DFT results

We ran DFT (PBEsol) on the open step along [1-100] on the (0001) surface of Ti in P63/mmc (unreconstructed, one layer high, from the vicinal (11-27) surface with terraces 5.1 Å wide, mean of two alternating steps, mean over the Ti atoms with 8 neighbours within 3.41 Å) and found that its outward displacement from the bulk position normal to the vicinal surface is -0.07 Å, its average bond length change relative to bulk is -1.7 % and its occupied d-band center relative to the Fermi level is -1.00 eV. We ran DFT (PBEsol) on the step edge parallel to [1-210] (vicinal tilt toward (10-10)) between (10-11) terraces of Co (cobalt) in P6_3/mmc, hexagonal (unreconstructed, terrace ending in a close pair of planes, one layer high, from the vicinal (30-32) surface with terraces 12.5 Å wide, second lowest-energy edge termination in PBEsol, whose least coordinated atom is Co with 6 neighbours, for the Co atom with 10 neighbours within 2.92 Å) and found that its outward displacement from the bulk position normal to the vicinal surface is 0.10 Å, its average bond length change relative to bulk is 0.2 %, its occupied d-band center relative to the Fermi level is -2.13 eV and its on-site magnetic moment m is 1.70 μB. We ran r2SCAN meta-GGA on a (111)-oriented surface of TiO2 (titanium dioxide) in P4_2/mnm, tetragonal (rutile-type structure, 15.3 Å slab, relaxed in the 1×1 cell, a corrugated cut whose sides interlock by 0.24 Å, with O outermost on both sides, on one of the slab's two faces, for the Ti atom 1.57 Å below the outermost atom) (remark: may depend on the slab's thickness; the clean faces are a reconstruction, which may need heat to form) and found that its out-of-plane displacement Δz from the bulk site (positive outward) is -0.30 Å, its in-plane displacement from the bulk position is 1.76 Å, its q_Bader is 2.13 e and its nearest Ti–O separation is 1.605 Å. When the B step edge (close-packed, triangular microfacet) on the (111) face of Ni (nickel) in Fm-3m, cubic (unreconstructed, one layer high, from the vicinal (775) surface with terraces 13.4 Å wide, for the Ni atom with 7 neighbours within 2.94 Å) is calculated with DFT (PBEsol), the outward displacement from the bulk position normal to the vicinal surface is -0.11 Å, the average bond length change relative to bulk is -1.8 %, the occupied d-band center relative to the Fermi level is -1.69 eV and the on-site magnetic moment m is 0.74 μB.